DFT results

compound, symmetry, theory, result
hexagonal LiLa2Mg3, P6_3/mmc, linear response in PBEsol, EPC constant λ 0.96
monoclinic AlVO2F4, Pc, r2SCAN meta-GGA, high-frequency dielectric constant 3.31